Computed values

Crystal, Symmetry, System, Functional, Remark, Energy per atom referenced to the R3m-ordered phase with 50% unlike pairs [meV/atom]
Ca3 Pd1 Pt2 Sr1, R-3m, R-3m order with 25% unlike pairs, hybrid DFT (HSE06), doubtful: it includes the strain energy of another functional's geometry, 13.78
Ca3 In3 Mg1 Sr1, R-3m, R-3m order with 50% unlike pairs, WC, doubtful: it includes the strain energy of another functional's geometry, 5.979